Simulation summary

ScTaFe2 (Fm-3m, cubic) was studied in DFT-r2SCAN, where its real part ε1 of the complex permittivity for 633 nm light equals 9.0 and its imaginary part of the dielectric constant at a wavelength of 633 nm equals 24.
Cs3Pb4Cl12 (Im-3) was studied in r2SCAN+rVV10, where its real part ε1 of the complex permittivity for 633 nm light equals 3.2 and its imaginary part of the dielectric constant at a wavelength of 633 nm equals 0.39.
Y2PdPt3In2 (P3m1) was studied in DFT-r2SCAN, where its real part ε1 of the complex permittivity for 633 nm light equals -4.1 and its imaginary part of the dielectric constant at a wavelength of 633 nm equals 11.
Within DFT-r2SCAN, Ti2C (R-3m) is found to have a real part ε1 of the complex permittivity for 633 nm light of 0.20 and an imaginary part of the dielectric constant at a wavelength of 633 nm of 14.